Simulation summary

Crystal & Symmetry & Method & Result \\
\hline
K6SrBr8 & Fm-3m & r2SCAN+rVV10 & EFG tensor eigenvalue V$_{zz}$ for K 0.40 ×10²¹ V/m²; K quadrupolar asymmetry parameter η$_Q$ 0.65; magnitude of C$_Q$(K) 0.579 MHz; highest nuclear quadrupole resonance frequency of potassium 0.310 MHz; EFG tensor eigenvalue V$_{zz}$ for Sr 0.00 ×10²¹ V/m² \\
hexagonal FeSn & - & r²SCAN & EFG tensor eigenvalue V$_{zz}$ for Fe -3.99 ×10²¹ V/m²; Fe quadrupolar asymmetry parameter η$_Q$ 0.61 \\
NiCr$_3$P$_6$Te$_2$O$_{24}$ & No. 1 & r2SCAN+U & EFG tensor eigenvalue V$_{zz}$ for Ni -2.12 ×10²¹ V/m²; Ni quadrupolar asymmetry parameter η$_Q$ 0.52; magnitude of C$_Q$(Ni) 8.32 MHz; highest nuclear quadrupole resonance frequency of nickel 4.34 MHz \\
TlMnAs$_3$S$_6$ & No. 159 & r²SCAN & EFG tensor eigenvalue V$_{zz}$ for Tl 0.66 ×10²¹ V/m²; Tl quadrupolar asymmetry parameter η$_Q$ 0.03; EFG tensor eigenvalue V$_{zz}$ for Mn -1.35 ×10²¹ V/m²; Mn quadrupolar asymmetry parameter η$_Q$ 0.00; magnitude of C$_Q$(Mn) 10.8 MHz; highest nuclear quadrupole resonance frequency of manganese 3.24 MHz \\